At the r2SCAN level, substitutional Na (Na_C) in C (space group Fd-3m, no. 227) (neutral defect with 3 unpaired electrons) shows a Na off-site displacement Δr of 0.02 Å.